Computed values

formula	system	theory	remark	core-level Hf 4f7/2 binding energy (from the vacuum level of the adsorbate-free surface, calibrated to one measured line) [eV]
hydroxyl-covered monoclinic HfO2(-111) with OH densities of 2.3 nm⁻² (terminal) and 2.3 nm⁻² (bridging)	surface Hf atom (bonded to 6 O, and to O of the adsorbate; 1.6 Å below the adsorbate-free surface's top heavy atom) beside the adsorbed product of the step O-AlMeCl* + H2O → O-AlCl(OH)* + CH4 (earlier: AlMe2Cl monomer binds at O-H and loses Me as CH4), surface concentration Γ = 0.76 nm⁻²	HSE06 ΔSCF on r2SCAN+rVV10 geometries	its lab check passed, but had no case like this; its calibration, in a metal, may not carry over; the product may have lower forms; less sure for a transition metal in a compound	21.55